When F on C's site in 4H-SiC (space group P63mc) (4H polytype, charge -1, on the C site with 4 Si at 1.88 to 1.90 Å) is calculated with DFT-r2SCAN, the Bader charge of Si (mean over 2 atoms 4.7 Å from the defect's centre) is 2.69 e, the Bader charge of C (mean over 2 atoms 5.1 Å from the defect's centre) is -2.75 e and the Bader charge of C (one atom 5.5 Å from the defect's centre) is -2.75 e.